Simulation summary

T-phase (P42/nmc) Hf0.5Zr0.5O2 (110) film with 6 layers of metal ions and vacuum on both sides, indices in the a, b, c = 3.6, 3.6, 5.2 Å setting, Hf/Zr alternating plane by plane, after adsorption of 1 HCl per side per 26 Å² cell by r²SCAN+rVV10 (remark: not checked against measurements; it may have no barrier to the lower form; only metastable) → mean bond length of Cl bound to 2 cations (at the surface) 2.70 Å, mean Bader charge of Cl bound to 2 cations (at the surface) -0.70 e, mean bond length of O bound to 2 cations (at the surface) 1.98 Å, mean Bader charge of O bound to 2 cations (at the surface) -1.20 e, mean bond length of O bound to 4 cations (at the surface) 2.23 Å, mean Bader charge of O bound to 4 cations (at the surface) -1.36 e
a free-standing (010) film of 6 cation layers cut from monoclinic (P21/c) ZrO2, with 1 HCl taken up on each face per 27 Å² cell by r²SCAN+rVV10 (remark: not checked against measurements) → mean bond length of Cl bound to 2 cations (at the surface) 2.61 Å, mean Bader charge of Cl bound to 2 cations (at the surface) -0.67 e, mean bond length of O bound to 2 cations (at the surface) 2.01 Å, mean Bader charge of O bound to 2 cations (at the surface) -1.23 e, mean bond length of O bound to 3 cations (at the surface) 2.14 Å, mean Bader charge of O bound to 3 cations (at the surface) -1.31 e